DFT results

When VRuRh4 (space group No. 65) is calculated with r2SCAN, the formation enthalpy is -0.24 eV per atom.

When MgNiRh4Al2 (space group No. 123) is calculated with r2SCAN, the formation enthalpy is -0.74 eV per atom.

We ran r2SCAN+U on LiUIBr4 (space group No. 12) and found that its formation enthalpy is -1.52 eV per atom.

When CsYPuI6 (space group No. 149) is calculated with r2SCAN+U, the formation enthalpy is -1.62 eV per atom.

We ran r2SCAN on Cu2AgZn3 (space group No. 123) and found that its formation enthalpy is -0.08 eV per atom.

We ran r2SCAN+rVV10 on LaIn3Se6 (space group P21/m) and found that its formation enthalpy is -1.08 eV per atom.

When Ni3Fe2V(PO4)6 (space group No. 146) is calculated with r2SCAN+U, the formation enthalpy is -2.05 eV per atom.

When CsRbK2OI2 (space group No. 107) is calculated with r2SCAN+rVV10, the formation enthalpy is -1.54 eV per atom.